Simulation summary

## Y₃MoC₃ in Cmcm, no. 63
r2SCAN results
log-log slope of magnetic moment versus volume: 2.00
B: 120 GPa